First-principles data

Calculations on SiH$_3$CH$_3$* → CH$_3$* + SiH$_3$* on silicon-terminated tetragonal MoSi$_2$(112) with 4.0 preadsorbed PF$_3$/nm² (lateral cell area: 1.24 nm²) with r2SCAN+rVV10//rev-vdW-DF2 (remark: the same calculation in rev-vdW-DF2 missed its lab check on clean surfaces' barriers; the layer has a lower arrangement that the search missed; counts from the reactant's rearranged layer; the top may be too high, as its layer is in a higher form than the reactant's; the search may have missed a lower arrangement of the layer; only an estimate, as no saddle converged) yield a transition-state energy referenced to the vapour-phase reactant of 1.82 eV.
With rev-vdW-DF2, we obtain for the band of the bend of CH bonded to two C and Rh (mixed with the C-C stretch of CH bonded to two C and Rh; the 3rd highest in wavenumber of 6 such; 2 modes per cell) at the reacting site after the step RuCp2 → Ru(C5H5)* + C5H5* on pristine Rh(111) (A$_{cell}$ = 1.0 nm²) (remark: not checked against measurements; the product may have lower forms) an IR intensity per cell from the dynamic dipole normal to the surface of 0.5 km/mol.